Computed values

bare, unpassivated (110) GaAs, surface As atom (bonded to Ga, and to F and Cl of the adsorbate; 2.0 Å above the adsorbate-free surface's top heavy atom) beside reacted ClF3 (split into Cl (on As), F (on As) and 2 × F (on Ga)), at a coverage of 0.74/nm² / r2SCAN+rVV10 (remark: other products may be lower) / d_As-Ga 2.49 Å / As–F bond length to the adsorbate 1.78 Å / As–Cl bond length to the adsorbate 2.22 Å